Simulation summary

[HSE06 hybrid DFT] Sr2ScP2 in Ibam: theoretical band-gap energy = 0.00 eV
[r2SCAN meta-GGA] As₆Ru₇U₄ in Im-3m: n(U 6d) per atom summed over filled states = 2.8, n(U 5f) per atom summed over filled states = 2.9, occupied U 5f band center relative to the Fermi level = -0.92 eV, n(Ru 4d) per atom summed over filled states = 7.2, occupied Ru 4d band center relative to the Fermi level = -2.71 eV, n(As 4s) per atom summed over filled states = 1.4
[r²SCAN+rVV10] Al₂La₅Se₂ in Cmce: n(La 5d) per atom summed over filled states = 2.2, occupied La 5d band center relative to the Fermi level = -1.87 eV, n(La 4f) per atom summed over filled states = 0.1, occupied La 4f band center relative to the Fermi level = -1.63 eV, n(Al 3p) per atom summed over filled states = 2.2, occupied Al 3p band center relative to the Fermi level = -1.31 eV
[r2SCAN meta-GGA] AsCoRh in Pnma: C44 = 71.4 GPa, C55 = 47.3 GPa, C66 = 82.3 GPa